Simulation summary

When Ti on Zr's site next to interstitial O in monoclinic ZrO2 (P21/c) (charge +1, spin 1/2, about C1 symmetry, nucleus: Zr with 8 O at 2.05 to 2.78 Å, 2.78 Å from the atom with the most spin) is calculated with PBEsol on HSE06 geometries (remark: the isotropic part is numerically unsure by about 3 MHz; the isotropic part lacks core polarization), the a_iso(⁹¹Zr) is -3.67 MHz.